Computed values

We ran r²SCAN on L12 AuCu$_{3}$ [Pm-3m, no. 221] (at p = 8 GPa) and found that its calculated band gap is 0.00 eV. Experiment gives AuCu3 (Pm-3m) at ambient pressure a band gap of 0 eV (a metal, no gap).
When ScAlIn$_{2}$O$_{6}$ [R3, no. 146] is calculated with PW91, the calculated band gap is 2.65 eV.
We ran LAK on SiGe [I-4m2] and found that its calculated band gap is 1.02 eV. In experiments on Si0.5Ge0.5 (alloy, amorphous), the optical gap is 1.45 eV (film, hydrogenated a-Si,Ge:H, about 50 at.% Ge, glow discharge, Tauc plot).
We ran AM05 on Hf5As5O2 [C2/m] and found that its calculated band gap is 0.00 eV.
When Zn$_{5}$S$_{2}$Se$_{2}$Te [I-4m2, no. 119] is calculated with HSE06, the calculated band gap is 2.04 eV.
When GeHfO$_{4}$ [Cmmm, no. 65] (under uniaxial strain of -2.4% in the [001] direction, other dimensions fixed) is calculated with vdW-DF-cx, the calculated band gap is 1.63 eV.
We ran HSE06@PBE on PbZnS$_{2}$ [P3m1, no. 156] and found that its calculated band gap is 1.51 eV.
We ran B3LYP on KCuCl2 [P4/mmm] (on the lattice of AgCuCl2) and found that its calculated band gap is 2.54 eV.
When HfTiTaN$_{3}$ [P-3m1, no. 164] ((0001) biaxial strain, ε = +0.75%) is calculated with LDA, the calculated band gap is 0.00 eV.
We ran PBEsol on NiAuSn8 [C222] (+4.5% uniaxial strain along [001]) and found that its calculated band gap is 0.00 eV.
We ran PBEsol+D3 on BAlAsSb [R3m, no. 160] and found that its calculated band gap is 0.60 eV.
We ran PW91 on Co$_{2}$Al$_{9}$ [P2$_{1}$/c, no. 14] (using the Ir$_{2}$Al$_{9}$ cell parameters) and found that its calculated band gap is 0.00 eV.
When Ni$_{4}$AgCuSn$_{2}$ [R-3m, no. 166] (ε_[1-100] = +0.8%, uniaxial) is calculated with LDA, the calculated band gap is 0.00 eV.
We ran HSE06@PBE on Sn$_{4}$S$_{3}$Se$_{5}$ [Cm, no. 8] ((010) biaxial strain, ε = -4.5%) and found that its calculated band gap is 0.70 eV.
We ran PBE on Cs$_{2}$O$_{6}$IBr [Cm, no. 8] and found that its calculated band gap is 3.10 eV.
We ran PBEsol on AlGaPAs [Fmm2, no. 42] and found that its calculated band gap is 1.12 eV.